Simulation summary

We ran RPBE//rev-vdW-DF2 on the reaction Co(tmeda)Cl2* → CoCl2* + tmeda* on Co/Si-terminated CoSi(100) precovered with 10.2 H per nm² (1.56 nm² cell, tmeda: tetramethylethylenediamine) (remark: the barrier may be too high, as the path starts above the reactants' lowest state; only an estimate, as no saddle converged; the top lies below the separated reactants or products) and found that its transition-state level on the energy profile, with the gas-phase reactant as zero is 0.70 eV. We ran HSE06 on r²SCAN+rVV10 geometries on Lu-doped monoclinic HfO2 (P21/c) with Lu on 6.25% of cation sites and charge-compensating vacancies on 1.56% of O sites (clamped to the polar phase's (111) plane at +2% biaxial strain, in its own lowest orientation, one quasi-random Hf30Lu2O63 cell) (remark: not checked against measurements) and found that its energy of the highest filled state with respect to the polar Pca2_1 film's, with the anions as the alignment reference is -0.18 eV and its anion-aligned conduction band edge, with the polar Pca21 film's conduction band edge as zero is -0.08 eV. We ran DFT-r2SCAN on an O atom (bonded to 2 Ga and 1 Zn; 2.59 Å from the defect) at interstitial H (charge -1; as H on metal; nearest metals Ga at 1.6 Å, Zn at 2.1 Å, Ga at 2.3 Å, Ga at 2.9 Å and Ga at 3.1 Å) in non-crystalline Ga-Zn oxide of metal composition Ga:Zn = 2:1 (remark: not checked against measurements; a learned potential made the glass; usually not the lowest form at this charge; includes a lasting rearrangement of the glass; without the cell's charged background, about 0.2 eV higher per unit of positive charge; with the core hole its sign may differ) and found that its O 1s binding energy shift in the initial-state approximation, relative to the O mean in the pristine film is -0.65 eV and its change in the atom's initial-state O 1s binding energy on introducing the defect is -0.57 eV. When the N-O pair (N_P–O_P) in InP (charge 0, spin 1/2, about Cs symmetry, nucleus: O with 3 In at 2.19 to 2.20 Å, part of the defect, 3.15 Å from the atom with the most spin) is calculated with PBEsol on HSE06 geometries, the ¹⁷O isotropic hyperfine coupling constant is -98.2 MHz, the ¹⁷O anisotropic hfi parameter (A∥ − a)/2 is -4.64 MHz, the ¹⁷O NQCC is 5.19 MHz and the site spin magnetisation (Voronoi-cell integration) is 0.074 electrons. We ran RPBE//rev-vdW-DF2 on the reaction Ru(tmm)(CO)3* + O* → Ru(CH2C(CH)CH2)(CO)3* + OH* on Ru(10-15) precovered with 8.9 O per nm² (1.69 nm² cell, tmm: trimethylenemethane) (remark: the layer has a lower arrangement that the search missed; the barrier may be far too high, as the path may not begin at the reactant's lowest pose; the layer rearranges into a higher form than its reference, and a lower one may exist; the search may have missed a lower arrangement of the layer; the clean surface's cell may differ in width; the clean surface's value is doubtful) and found that its E_TS(covered) − E_TS(clean), both relative to the gas phase is 3.07 eV. When I trapped at a vacancy of Ta in TaN (P-6m2) is calculated with r²SCAN+rVV10 on rescaled r²SCAN geometries (remark: not checked against measurements; the small cell strains the interstitial, raising its energy), the log10 of the vacancy-to-host-atom ratio at which half of the iodine is trapped at 100 °C is -145.9, the log10 of the vacancy-to-host-atom ratio at which half of the iodine is trapped at 400 °C is -81.0 and the log10 of the vacancy-to-host-atom ratio at which half of the iodine is trapped at 800 °C is -50.9. When a Zn atom (bonded to 4 O at 1.97 to 2.05 Å) in amorphous In-Ga-Zn oxide (In:Ga:Zn = 3:1:1) (defect-free, quenched sample 5) is calculated with DFT-r2SCAN (remark: such values missed their lab check; a learned potential made the glass), the ⁶⁷Zn quadrupolar coupling constant C_Q is 15.2 MHz and the asymmetry parameter η of the electric field gradient tensor is 0.20. We ran ωB97M-V/SMD//B3LYP-D4 on aqueous Si–N cleavage of the Si(NHSiH3)(NH2)2-NHSiH3 cluster model of SiN_x with water as the reactant and NH3 as the promoter (3 further explicit waters, etchant at 1 mol/L, associative path) (remark: this method missed its lab check) and found that its relative free energy of the product complex (PC) at 25 °C, with the sum of the isolated reactants set to zero is -24.5 kJ/mol.